{"compound": "O6Si2Ti", "space_group": "C2, monoclinic", "system": "biaxially strained by +1% in the (100) plane", "method": "PBEsol", "maximum distance from O to its first-shell neighbors [angstrom]": 1.806}
{"compound": "Pt2S6Sn", "space_group": "P-3m1, trigonal", "method": "PET-OMat-S+D3(BJ) (machine-learned potential)", "Hill-averaged shear modulus GH [GPa]": 34.12, "aggregate Young's modulus Y (VRH) [GPa]": 83.26, "second-order elastic constant C11 [GPa]": 176.4, "second-order elastic constant C12 [GPa]": 51.03, "second-order elastic constant C13 [GPa]": 25.49, "second-order elastic constant C33 [GPa]": 34.33}
{"compound": "TiTaNi4", "space_group": "F-43m", "method": "WC", "theoretical energy band gap [eV]": 0.00}
{"compound": "antiperovskite CLa3Pb", "method": "PBE", "bulk modulus B [GPa]": 60}